formula, space group, case, method, remark, result
3C-SiC, -, "B atom occupying a Si lattice site (BSi), net magnetization 1 μB (q = 0), 0 μB (q = -1)", HSE06 + one-dimensional multiphonon theory, "from an extrapolated curve; near or past the s-wave limit, so it only shows fast capture; such values missed their lab check badly, and real capture can be far faster", "direct multiphonon-emission cross section for valence-band hole capture at 300 K, q = -1 6.2e-13 cm²; direct multiphonon-emission cross section for valence-band hole capture at 150 K, q = -1 1.2e-12 cm²; direct multiphonon-emission cross section for valence-band hole capture at 450 K, q = -1 4.2e-13 cm²; hole trapping coefficient at 300 K via direct multiphonon emission, trap charge state -1 prior to capture 5.5e-06 cm³/s; thermal activation energy of σ_p near 300 K, hole capture by the defect in charge state -1 -0.03 eV"
wurtzite AlN, P63mc, "Tc on Al's site, net spin 5 μB at charge -1 and 4 μB at charge -2", DD-r²SCAN + one-dimensional multiphonon theory with HSE06 coupling, "such values missed their lab check badly, and real capture can be far faster", "σ_n (direct multiphonon, 300 K, q = -1) 5.2e-17 cm²"
corundum (Al2O3), -, "W interstitial (W(i)), net magnetization 1 μB (q = -1), 0 μB (q = -2)", HSE06 + one-dimensional multiphonon theory, "one charge is never the lowest (negative U); such values missed their lab check badly, and real capture can be far faster", "σ_n (direct multiphonon, 300 K, q = -1) 6.8e-18 cm²; σ_n (direct multiphonon, 150 K, q = -1) 1.8e-18 cm²; σ_n (direct multiphonon, 450 K, q = -1) 1.2e-17 cm²; direct multiphonon electron capture coefficient at 300 K for the defect in charge state -1 1.3e-10 cm³/s; E_σ for electron capture near 300 K, initial charge state q = -1 0.04 eV"
gallium nitride GaN, -, "Fe-Ge pair (FeGa–GeGa), net magnetization 5 μB (q = +1), 4 μB (q = 0)", DD-r²SCAN + one-dimensional multiphonon theory with HSE06 coupling, "other routes probably dominate; such values missed their lab check badly, and real capture can be far faster", "σ_n (direct multiphonon, 300 K, q = +1) 5.1e-17 cm²"
cassiterite (SnO2), -, "vanadium atom occupying a Sn lattice site, net magnetization 0 μB (q = +1), 1 μB (q = 0)", DD-r²SCAN + one-dimensional multiphonon theory with HSE06 coupling, "other routes probably dominate; such values missed their lab check badly, and real capture can be far faster", "direct multiphonon-emission cross section for valence-band hole capture at 300 K, q = 0 1.6e-18 cm²"